Simulation summary

compound; system; method; remark; adiabatic IP [eV]
gaseous Ti(NHMe)(NMe2)2; name: bis(dimethylamido)(methylamido)titanium; ωB97M-V//ωB97X-D3(BJ); not checked against measurements; 5.83
gaseous Cr(CO)5(PH3); name: pentacarbonyl(phosphine)chromium; ωB97M-V//ωB97X-D3(BJ); "not checked against measurements; far from the other functionals; the double hybrid and the other functionals disagree"; 7.24